Computed values

initially bare Si(111), with adatoms and rest atoms (2×2), after adsorbing 3.9 HBr per nm², removal of one surface atom as SiBr2(g), 1.53 nm² cell | RPBE//r²SCAN+rVV10 (remark: not checked against measurements; a rebuilt layer, which a real surface needn't reach; an upper bound) | energy of removal at the most favourable site found, using surface ligands where any are needed 2.96 eV
Ti in P63/mmc, vacancy-assisted Ru migration, on Ti's site, paired with a vacancy of Ti | RPBE on r²SCAN geometries (remark: not checked against measurements; a lower path may be missing) | migration barrier within the (001) plane 0.65 eV | E_saddle,max (solute hops) − E_min (solute–vacancy pair) 0.65 eV
GaAs(110), with one OH on each top Ga and one H on each top As, reaction O-H* + Si2Cl6 → O-Si(SiCl3)Cl2* + HCl (first ligand exchange; SiCl3 = trichlorosilyl), 1.35 nm² cell | r²SCAN+rVV10 | product-state bond length of the newly formed Si–O bond 1.58 Å
pristine copper (111) surface, one impact of a neutral 75 eV Ar atom, incident along the normal, aimed at a point 0.1 Å from the highest Cu atom, on a line that passes 0.10 Å from Cu at the top and 1.36 Å from Cu 2.1 Å below the top, slab at 0 K | RPBE on r²SCAN geometries (remark: not checked against measurements; the pseudopotentials make the closest collision's repulsion too high; one trajectory, not a mean) | ΔE from the pre-impact slab and free projectile to the relaxed slab and everything that left it, at rest 1.35 eV
HfZrO4 in Pc, H_i-Al_Zr, net spin 1 μB at charge -1 and 0 μB at charge -2, in a metastable form at charge -2 | HSE (remark: one charge is never the lowest (negative U); such energies were too low in their lab check) | vertical absorption energy for exciting an electron from the defect at charge -2 to the conduction band 1.06 eV
α-quartz SiO2(0001), geminal silanol coverage 9.7 nm⁻², after Cl replacement of 9.7 nm⁻² OH, 1.44 nm² cell | r²SCAN+rVV10 (remark: a rebuilt layer, which a real surface needn't reach) | valence band maximum of the slab's upper half relative to vacuum -8.35 eV | LUMO level of the upper half of the slab relative to vacuum -1.58 eV
amorphous Ga-Zn-O with Ga:Zn = 5:1, Ga atom (bonded to 5 O; to 4 O without the defect; 3.50 Å from the defect) at an O vacancy holding one H (charge -1; as H on metal; the missing O was bonded to 2 Ga and 1 Zn; nearest metals Ga at 1.4 Å, Ga at 1.8 Å, Zn at 2.8 Å, Ga at 3.2 Å and Ga at 3.3 Å) | HSE06 on r²SCAN geometries (remark: such values missed their lab check; a learned potential made the glass; metals trap two of the electrons) | ⁷¹Ga C_Q 13.2 MHz
amorphous Ga-Zn oxide (Ga:Zn = 1:1), Zn atom (with a share of the trapped electrons; neighbours O at 1.90 and 2.09 Å; nearest metal Zn at 2.62 Å; 1.56 Å from the defect) at an O vacancy (charge 0; the missing O was bonded to 1 Ga and 3 Zn; nearest metals Zn at 1.6 Å, Zn at 1.6 Å, Zn at 1.9 Å, Ga at 2.2 Å and Ga at 3.2 Å) | r²SCAN (remark: not checked against measurements; a learned potential made the glass; with the core hole its sign may differ) | initial-state Zn 1s core-level shift (CLS) from the mean Zn binding energy in the defect-free film 1.20 eV | initial-state Zn 1s core-level shift (CLS) from the same atom's binding energy in the pristine structure 0.58 eV
Zn+Ge co-substituted rocksalt AlN (cation-site fractions: 16.7% Zn, 16.7% Ge), stress-free, one quasi-random Al32Zn8Ge8N48 cell | r²SCAN+rVV10 | effective coordination number of Al 5.9 | average bond length lav of Al 2.036 Å | effective coordination number of Ge 5.9 | average bond length lav of Ge 2.012 Å | effective coordination number of Zn 5.9 | average bond length lav of Zn 2.131 Å
w-AlN, Zr_Al-S_N, in its lowest form at each charge | DD-r²SCAN (remark: not checked against measurements) | algebraically smallest eigenvalue of Pij, the elastic dipole tensor, in the -1 charge state with EF at the valence-band edge (positive if the crystal expands) 26.3 eV | middle eigenvalue of the elastic dipole tensor, charge state -1, EF at the valence band maximum (positive for lattice expansion) 34.9 eV | highest principal component of the elastic dipole tensor, P_max (charge state -1, Fermi level at the valence band maximum, positive for expansion of the host) 36.9 eV
isolated Co atom adsorbed at the B-type ledge of Ru(0001) (triangular microfacet geometry) | transition-state theory on RPBE with PBEsol's prefactor (remark: the same calculation in r2SCAN+rVV10 missed its lab check on barriers) | rate constant k(25 °C) per path for hops along the step's lower edge 45000 s⁻¹ | rate constant k(100 °C) per path for hops along the step's lower edge 1.5e+06 s⁻¹ | rate constant k(250 °C) per path for hops along the step's lower edge 8.6e+07 s⁻¹ | rate constant k(400 °C) per path for hops along the step's lower edge 8.1e+08 s⁻¹
reaction CH2C(CH2)NC* → CH2CCH2* + CN* on Ni-terminated δ-Ni2Si(100) (axes b < a < c) precovered with 8.6 SiCl per nm², 1.05 nm² cell | optB88-vdW//rev-vdW-DF2 (remark: the same calculation in rev-vdW-DF2 missed its lab check on clean surfaces' barriers; the layer has a lower arrangement that the search missed; the layer rearranges into a higher form than its reference, and a lower one may exist) | activation energy from the adsorbed reactant 1.54 eV
amorphous In-Zn oxide (In:Zn = 5:1), O atom (bonded to 3 In and 1 Zn; 3.06 Å from the defect) at an O vacancy (charge 0; the missing O was bonded to 2 In and 1 Zn; nearest metals In at 1.2 Å, In at 2.1 Å, Zn at 2.2 Å, Zn at 3.1 Å and In at 3.4 Å) | r²SCAN (remark: not checked against measurements; a learned potential made the glass; with the core hole its sign may differ) | initial-state O 1s core-level shift (CLS) from the mean O binding energy in the defect-free film 0.50 eV | initial-state O 1s core-level shift (CLS) from the same atom's binding energy in the pristine structure 0.15 eV
vitreous SrTiO3, reaction Sr-O + H2 → Sr-H + H-O of one molecule with one Sr-O bond, at one 2.55 Å bond picked for a low transition state, with the attacked Sr bonded to 8 O, and the leaving O to 2 Ti and 2 Sr at angles of 99°, 118° and 155° to the bond, with the molecule beside it, before it reacts | r²SCAN+rVV10 (remark: a learned potential made the glass; other bonds change too) | Sr···O separation of the attacked centre and the leaving atom 2.84 Å | distance of the molecule's attacking hydrogen atom from the attacked strontium atom 2.52 Å | distance between the molecule's attacking and transferred hydrogen atoms 0.77 Å | distance between the leaving O and the transferred H 2.02 Å
MoN in Pnma, vacancy-assisted Mg migration, on Mo's site, paired with a vacancy of Mo, axes b < c < a, rich limits set by the pure elements or spontaneous vacancies, ignoring other compounds | optB86b-vdW on r²SCAN geometries (remark: the same calculation in r2SCAN missed its lab check; the perfect host can distort, which makes this less sure; a structure wasn't relaxed in its final electronic state; diffusion in real samples may be far faster) | Ea for diffusion, equilibrium cv, Mo-rich 3.86 eV | Ea for diffusion, equilibrium cv, N-rich 2.79 eV
amorphous In-Ga-O with In:Ga = 1:2, O atom (bonded to 1 In and 3 Ga; 3.24 Å from the defect) at an O vacancy (charge 0; the missing O was bonded to 1 In and 2 Ga; nearest metals Ga at 1.2 Å, In at 2.2 Å, Ga at 2.6 Å, Ga at 2.8 Å and Ga at 3.5 Å) | LAK on r²SCAN geometries (remark: such values missed their lab check; a learned potential made the glass) | ¹⁷O C_Q 1.89 MHz
migration of the N atom from a deeper site toward the Al-terminated (110) surface of Al3Ta, 1.4 N atoms/nm², from its most stable site 2.15 to 5 Å deep to that up to 2.15 Å deep | r²SCAN+rVV10 + harmonic transition-state theory on rescaled rev-vdW-DF2 geometries and vibrations (remark: not checked against measurements) | common logarithm of the first-order rate constant (s⁻¹) at 200 °C 0.3 | common logarithm of the first-order rate constant (s⁻¹) at 300 °C 2.5 | common logarithm of the first-order rate constant (s⁻¹) at 400 °C 4.0
cyclo[C(CH3)CH(O)CHCCH]* → cyclo[C(CH3)CCCHCH(O)]* + H* on Ir(100) | rev-vdW-DF2 (remark: not checked against measurements) | ΔrE for separately adsorbed species -0.09 eV
TiN in Fm-3m, atomic hydrogen adsorbed on the (100) surface, unreconstructed, with the step along [010], on the vicinal (501) surface with terraces 10.5 Å wide, one H per 8.4 Å of step | GGA-PBEsol (remark: the same calculation in r2SCAN+rVV10 missed its lab check) | terrace-to-step segregation energy (lowest-energy site on each, positive for enrichment at steps) 1.01 eV | change in step energy per unit length on moving H from the terrace to the step -120 meV/Å | log₁₀ of the step/terrace Boltzmann population ratio per site at 25 °C (lowest-energy site of each, dilute limit) 17.1 | log₁₀ of the step/terrace Boltzmann population ratio per site at 200 °C (lowest-energy site of each, dilute limit) 10.7 | log₁₀ of the step/terrace Boltzmann population ratio per site at 400 °C (lowest-energy site of each, dilute limit) 7.6
amorphous Al3O3N, reaction Al-O + NH3 → Al-NH2 + H-O of one molecule with one Al-O bond, at one 1.98 Å bond picked as typical, with the attacked Al bonded to 3 O and 2 N, and the leaving O to 3 Al at angles of 88° and 123° to the bond | PBE0-D3(BJ) on r²SCAN+rVV10 geometries (remark: a learned potential made the glass) | calculated Γ-point band gap of the cell before the molecule is introduced 5.47 eV | calculated HOMO–LUMO gap of the reactant-complex cell at Γ 5.50 eV | calculated transition-state band gap at Γ 5.49 eV | calculated HOMO–LUMO gap of the product cell at Γ 5.61 eV
one Y atom dissolved in the fluorosilicate dielectric (SiOF) with 7% F, charge +1, mean over cells | r²SCAN+rVV10 on r²SCAN geometries (remark: not checked against measurements; the glass is a bond-switching model; charge or spin leaves the guest in some cells; a lower path may be missing; an electronic state is unsure) | effective migration barrier over 10 Å, measured from the lowest site 2.76 eV
BeTe in F-43m, in tension along [100], other stresses relaxed | GGA-PBEsol (remark: past the first instability in r2SCAN) | σ_true (tension, ε = 30%) 21.3 GPa | σ_true (tension, ε = 32.5%) 22.4 GPa | σ_true (tension, ε = 35%) 23.3 GPa | σ_true (tension, ε = 37.5%) 23.9 GPa | σ_true (tension, ε = 40%) 24.4 GPa | σ_true (tension, ε = 42.5%) 24.6 GPa
Ruddlesden–Popper (RP) compound Ca4Zr3O10, (001) film at +2% biaxial strain, space group Pc, the ideal Ruddlesden-Popper cell's axes a ≤ b, single domain at 0 K and fixed strain | GGA-PBEsol (remark: not checked against measurements; the Ruddlesden-Popper cell can't hold tilts that may lower it; the cell is polar, so this may be a frozen ferroelectric's response; r2SCAN+rVV10 missed a lab check of how strain shifts anatase's soft mode) | change in out-of-plane polarization from 0 to 1 MV/cm, for the softer sign of the field 1.98 μC cm⁻² | dielectric energy storage density under 1 MV/cm perpendicular to the film for the softer field sign 0.99 J/cm³
TaN in P-6m2, Fe_N | RPBE on r²SCAN geometries (remark: not checked against measurements; may not be converged with the cell's size) | solution energy of Fe relative to bulk Fe and N2 8.25 eV
aqueous cleavage of the Ge-O bond in Ge(GeH3)3-OGeH3 (cluster model of germanium's native oxide) by HF2⁻, 3 further explicit waters, etchant at 1 mol/L, associative path | LC-ωPBE-D3(BJ)/SMD//B3LYP-D4 (remark: this method missed its lab check) | Gibbs free energy barrier at 25 °C (largest rise from the reactants or any preceding minimum) 64.1 kJ/mol | per-bond log10 TST rate (rate in s⁻¹) for 1 M etchant at T = 25 °C 1.6
the aqueous cleavage of the Si-N bond of Si(NH2)3-N(CH3)SiH3 (a cluster model of SiCN) by HF with H3O⁺, 3 further explicit waters, etchant at 1 mol/L, its parts already together, associative path | LC-ωPBE-D3(BJ)/SMD//B3LYP-D4 (remark: this method missed its lab check; no saddle was found, so a constrained structure stands in for it) | Gibbs energy of activation Δ‡G for TS1 measured from the isolated reactants (formation of the Si-O bond, 25 °C) -36.1 kJ/mol
beta-Ga2O3 in C2/m, Sn on Ga's site next to interstitial O, charge 0, spin 1/2, on the Ga site with 6 O at a mean 2.00 Å, about C1 symmetry, nucleus: Ga with 6 O at 1.93 to 2.10 Å, 2.77 Å from the atom with the most spin | DD-PBE0 on HSE06 geometries (remark: this charge is never the stable one; the isotropic part lacks core polarization) | Fermi contact term for ⁶⁹Ga -16.5 MHz | ⁶⁹Ga anisotropic hyperfine parameter b (A∥ = a + 2b) -0.37 MHz
cuprite (Cu2O), Mn_i | HSE (remark: a lower state may be missing; the guest may have taken a host atom's site; this method missed its lab check) | lowest thermodynamically stable charge state 0.00 e
O vacancy near the interface of amorphous SiO2 on monolayer MoS2, 5.1 Å into the amorphous SiO2 from interface 1, at a site bonded to 2 Si, Fermi level at the VBM of monolayer MoS2, against O2 molecules | HSE06+D3(BJ) (remark: one site in one model; not converged with the cell's size; not checked against measurements) | defect formation energy in charge state +2 4.80 eV
near-interface V_C for SiO2 on polar-face 4H-SiC (model 3), 1.2 Å into the 4H-SiC from interface 1, the Si face, (0001), of 4H-SiC against SiO2, at a site bonded to 4 Si | HSE (remark: one site in one model; this method missed its lab check) | ε(0/-1) − E_VBM, 4H-SiC 2.79 eV | energy of the 4H-SiC CBM above the 0/-1 transition level 0.35 eV | Et − Ev (0/-1), a-SiO2 5.29 eV | CTL (0/-1) depth below the a-SiO2 CBM 2.18 eV
Si44O66 model of amorphous SiOₓ with x = 1.5, one He atom, at one cell's bottleneck, in a ring of 10 Si and 9 O atoms, centred 2.55 Å from the nearest atom of the undisturbed glass, closest contact He to O 2.58 Å, at the transition state | r²SCAN+rVV10 (remark: the glass is a bond-switching model) | helium partial charge from Bader analysis -0.01 e | greatest distance moved by any atom of the glass 0.06 Å | energy cost of deforming the glass 0.00 eV
initial complex formed between Mo(C6H6)(CO)2 and SiH2Cl2 in the gas phase before the oxidative-addition step that yields MoH(SiHCl2)(C6H6)(CO)2, singlet | ωB97X-D3(BJ) | S − ΣS(free reactants) at 298 K, 1 bar -167.1 J/(mol K) | Mo–Cl distance for the extra bond between the two reactants 2.58 Å | Mayer bond order of the additional Mo–Cl bond between the two reactants 0.37 | total Hirshfeld charge of the reactant 1 fragment -0.08 e